{"formula": "Sr5As3", "sg": "P63/mcm", "xc": "r2SCAN+rVV10", "mean Bader atomic volume of strontium [Å^3]": 22.0, "mean Bader atomic volume of arsenic [Å^3]": 44.0}
{"formula": "MnPuO4(OH)2", "sg": "Cm", "xc": "r2SCAN+U", "mean Bader atomic volume of manganese [Å^3]": 8.3, "mean Bader atomic volume of plutonium [Å^3]": 13.5, "mean Bader atomic volume of oxygen [Å^3]": 14.7, "mean Bader atomic volume of hydrogen [Å^3]": 1.4}
{"formula": "Sr2ZnBiSb", "sg": "Cmc21", "xc": "r2SCAN+rVV10", "mean Bader atomic volume of strontium [Å^3]": 21.6, "mean Bader atomic volume of zinc [Å^3]": 20.2, "mean Bader atomic volume of bismuth [Å^3]": 48.2, "mean Bader atomic volume of antimony [Å^3]": 51.6}
{"formula": "KSbSeS", "sg": "C2", "xc": "r2SCAN+rVV10", "mean Bader atomic volume of potassium [Å^3]": 21.5, "mean Bader atomic volume of antimony [Å^3]": 28.3, "mean Bader atomic volume of selenium [Å^3]": 37.5, "mean Bader atomic volume of sulfur [Å^3]": 34.8}
{"formula": "La2MnO5", "sg": "P21/c", "xc": "r2SCAN+U", "mean Bader atomic volume of lanthanum [Å^3]": 17.4, "mean Bader atomic volume of manganese [Å^3]": 6.6, "mean Bader atomic volume of oxygen [Å^3]": 11.8}
{"formula": "Ca2Pd2AgAu5", "sg": "P4/mbm", "xc": "r²SCAN", "mean Bader atomic volume of calcium [Å^3]": 13.0, "mean Bader atomic volume of palladium [Å^3]": 18.0, "mean Bader atomic volume of silver [Å^3]": 19.0, "mean Bader atomic volume of gold [Å^3]": 22.6}
{"formula": "SbTe5", "sg": "P2/m", "xc": "r2SCAN+rVV10", "mean Bader atomic volume of antimony [Å^3]": 26.0, "mean Bader atomic volume of tellurium [Å^3]": 32.8}
{"formula": "C6H21Cl3N2", "sg": "P21", "xc": "r2SCAN+rVV10", "mean Bader atomic volume of carbon [Å^3]": 9.3, "mean Bader atomic volume of hydrogen [Å^3]": 5.7, "mean Bader atomic volume of nitrogen [Å^3]": 8.9, "mean Bader atomic volume of chlorine [Å^3]": 34.4}
{"formula": "Mn5NiPd6", "sg": "Immm", "xc": "r²SCAN", "mean Bader atomic volume of manganese [Å^3]": 11.2, "mean Bader atomic volume of nickel [Å^3]": 12.3, "mean Bader atomic volume of palladium [Å^3]": 17.4}
{"formula": "BaMg2RuGa", "sg": "P4/mmm", "xc": "r²SCAN", "mean Bader atomic volume of barium [Å^3]": 30.3, "mean Bader atomic volume of magnesium [Å^3]": 11.2, "mean Bader atomic volume of ruthenium [Å^3]": 47.4, "mean Bader atomic volume of gallium [Å^3]": 26.5}
{"formula": "Rb4IrSbCl12", "sg": "P4/mmm", "xc": "r2SCAN+rVV10", "mean Bader atomic volume of rubidium [Å^3]": 26.6, "mean Bader atomic volume of iridium [Å^3]": 14.5, "mean Bader atomic volume of antimony [Å^3]": 12.9, "mean Bader atomic volume of chlorine [Å^3]": 29.2}
{"formula": "RuRhPd", "sg": "P4/nmm", "xc": "r²SCAN", "mean Bader atomic volume of ruthenium [Å^3]": 13.4, "mean Bader atomic volume of rhodium [Å^3]": 14.0, "mean Bader atomic volume of palladium [Å^3]": 14.7}
{"formula": "Sr2GeSi", "sg": "Amm2", "xc": "r²SCAN", "mean Bader atomic volume of strontium [Å^3]": 21.5, "mean Bader atomic volume of germanium [Å^3]": 35.3, "mean Bader atomic volume of silicon [Å^3]": 34.7}
{"formula": "CsC4O3N2H4I", "sg": "P-1", "xc": "r²SCAN", "mean Bader atomic volume of cesium [Å^3]": 38.7, "mean Bader atomic volume of carbon [Å^3]": 5.9, "mean Bader atomic volume of oxygen [Å^3]": 19.5, "mean Bader atomic volume of nitrogen [Å^3]": 14.8, "mean Bader atomic volume of hydrogen [Å^3]": 4.3, "mean Bader atomic volume of iodine [Å^3]": 57.7}
{"formula": "C7H6AgF3N2O2", "sg": "P-1", "xc": "r2SCAN+rVV10", "mean Bader atomic volume of silver [Å^3]": 21.4, "mean Bader atomic volume of carbon [Å^3]": 8.3, "mean Bader atomic volume of oxygen [Å^3]": 15.8, "mean Bader atomic volume of nitrogen [Å^3]": 13.2, "mean Bader atomic volume of hydrogen [Å^3]": 4.9, "mean Bader atomic volume of fluorine [Å^3]": 14.7}
{"formula": "Rb2KBiBr6", "sg": "P21/c", "xc": "r2SCAN+rVV10", "mean Bader atomic volume of rubidium [Å^3]": 29.5, "mean Bader atomic volume of potassium [Å^3]": 21.2, "mean Bader atomic volume of bismuth [Å^3]": 21.7, "mean Bader atomic volume of bromine [Å^3]": 44.3}